Simulation summary

CsCl-type YPd | r2SCAN meta-GGA | bulk modulus 97 GPa
WBeB in No. 109 | DFT (PBEsol) | bulk modulus 286 GPa
CsSrPSeS<sub>3</sub> in No. 62 | r2SCAN+rVV10 | bulk modulus 25 GPa
ScTiAl<sub>3</sub>C<sub>4</sub> in No. 186 | r2SCAN meta-GGA | bulk modulus 187 GPa